Calculations on neutral antisite Ge on the C sublattice in trigonal Ge$_{3}$Si$_{2}$C (space group P3m1) (cell size N$_{atoms}$ = 54) with HSE06 yield a DOS within ~0.4 eV of E$_{F}$ of 0.055 states/eV per atom.

Calculations on Zn substituting for Cu in UAuCu4 (space group F-43m) (25% Zn) with mTASK (remark: not the ground state) yield a DOS within ~0.4 eV of E$_{F}$ of 0.553 states/eV per atom, an electron spin polarization in an energy window around E$_{F}$ of 69.55 %, a total magnetization of the cell of 2.135 Bohr magnetons and a largest on-site spin moment of 2.255 Bohr magnetons.

With TM, we obtain for a substitutional Pb impurity at the Mg site (14-fold site) in tetragonal Ba$_{4}$Mg$_{3}$Ag intermetallic (space group P4/mmm) (1-in-12 replacement) a DOS within ~0.4 eV of E$_{F}$ of 0.950 states/eV per atom.

With r2SCAN, we obtain for a substitutional Ag impurity at the Al site in cubic NbRu$_{2}$Al intermetallic (space group Fm-3m) (with 12.5% silver) a DOS within ~0.4 eV of E$_{F}$ of 0.360 states/eV per atom.

With HSE06, we obtain for Ta9MoNb2C6 (space group P3m1) (far pair) a DOS within ~0.4 eV of E$_{F}$ of 0.259 states/eV per atom.

With HSE12, we obtain for trigonal tantalum niobium chromium carbide (Ta$_{3}$Nb$_{2}$CrC$_{6}$) (space group P3m1) a DOS within ~0.4 eV of E$_{F}$ of 0.229 states/eV per atom, an electron spin polarization in an energy window around E$_{F}$ of -12.21 % and a largest on-site spin moment of 2.551 Bohr magnetons.

Calculations on trigonal rhodium aluminum silicide (Rh$_{2}$Al$_{2}$Si) (space group P-3m1) with PBEsol yield a DOS within ~0.4 eV of E$_{F}$ of 0.389 states/eV per atom.

Calculations on a substitutional Cd impurity at the Ga site in orthorhombic Y$_{5}$Ru$_{2}$Ga intermetallic (space group Fmmm) (1-in-4 replacement) with PBEsol yield a DOS within ~0.4 eV of E$_{F}$ of 0.765 states/eV per atom.

Calculations on a neutral F interstitial in orthorhombic manganese dioxide (space group Pnnm) (cell size N$_{atoms}$ = 24) with TM yield a DOS within ~0.4 eV of E$_{F}$ of 0.147 states/eV per atom, an electron spin polarization in an energy window around E$_{F}$ of 23.92 %, a total magnetization of the cell of 0.997 Bohr magnetons and a largest on-site spin moment of 2.580 Bohr magnetons.

Calculations on tetragonal ordered Zr$_{0.5}$Ti$_{0.5}$Pd (space group P4/mmm) with PBEsol yield a DOS within ~0.4 eV of E$_{F}$ of 1.063 states/eV per atom.

Calculations on a substitutional Au impurity at the Al site in monoclinic titanium aluminum carbide (Ti$_{3}$AlC) (space group C2/m) (1-in-7 replacement) with PBEsol yield a DOS within ~0.4 eV of E$_{F}$ of 0.655 states/eV per atom.

Calculations on a substitutional Nb impurity at the Zr site in rhombohedral hafnium zirconium carbide (Hf$_{2}$ZrC$_{2}$) (space group R-3m) (1-in-7 replacement) with PBEsol yield a DOS within ~0.4 eV of E$_{F}$ of 0.483 states/eV per atom.

Calculations on a substitutional Fe impurity at the Cu site (9-fold site) in trigonal Sc$_{3}$Cu$_{4}$Sn$_{2}$ intermetallic (space group P31m) (1-in-12 replacement) with HSE06 yield a DOS within ~0.4 eV of E$_{F}$ of 0.438 states/eV per atom, an electron spin polarization in an energy window around E$_{F}$ of -0.05 %, a total magnetization of the cell of 2.63 Bohr magnetons and a largest on-site spin moment of 2.988 Bohr magnetons.

Calculations on tetragonal hafnium copper silicide (Hf$_{4}$CuSi) (space group P4/mcc) with HSE06 yield a DOS within ~0.4 eV of E$_{F}$ of 0.736 states/eV per atom.

With PBEsol, we obtain for Ag5CuAl4 (space group Pm) a DOS within ~0.4 eV of E$_{F}$ of 0.263 states/eV per atom.

With SOGGA, we obtain for monoclinic NbVMo$_{3}$ intermetallic (space group C2/c) a DOS within ~0.4 eV of E$_{F}$ of 0.630 states/eV per atom.

With rVV10, we obtain for tetragonal hafnium tantalum telluride (HfTaTe) (space group P4/nmm) (remark: doubtful) a DOS within ~0.4 eV of E$_{F}$ of 0.659 states/eV per atom.

With PBEsol, we obtain for a substitutional Lu impurity at the Sc site (12-fold site) in tetragonal yttrium scandium oxide (Y$_{2}$Sc$_{2}$O) (space group P4/mmm) (1-in-12 replacement) a DOS within ~0.4 eV of E$_{F}$ of 1.089 states/eV per atom.

Calculations on orthorhombic Pd$_{5}$Sn intermetallic (space group Cmme) with WC yield a DOS within ~0.4 eV of E$_{F}$ of 0.813 states/eV per atom.

With GAM, we obtain for a neutral Zr vacancy (site 3 of 3) in trigonal TiZr$_{3}$SeTe$_{7}$ (space group P3m1) (cell size N$_{atoms}$ = 36) a DOS within ~0.4 eV of E$_{F}$ of 0.532 states/eV per atom.

With PBEsol, we obtain for a substitutional Y impurity at the Hf site in cubic ordered Hf$_{0.5}$Zr$_{0.5}$Zn$_{2}$ (space group F-43m) (1-in-4 replacement) a DOS within ~0.4 eV of E$_{F}$ of 0.933 states/eV per atom.

With mBEEF, we obtain for orthorhombic vanadium molybdenum germanide (VMo$_{3}$Ge$_{8}$) (space group Immm) a DOS within ~0.4 eV of E$_{F}$ of 0.319 states/eV per atom.

With r2SCAN, we obtain for a substitutional Hg impurity at the Ga site (site 1 of 3) in orthorhombic Zr$_{3}$Ga$_{5}$ intermetallic (space group Cmcm) (1-in-20 replacement) a DOS within ~0.4 eV of E$_{F}$ of 0.367 states/eV per atom.

Calculations on tetragonal niobium tungsten molybdenum silicide (NbWMo$_{2}$Si$_{8}$) (space group I4/mmm) with PBEsol yield a DOS within ~0.4 eV of E$_{F}$ of 0.233 states/eV per atom.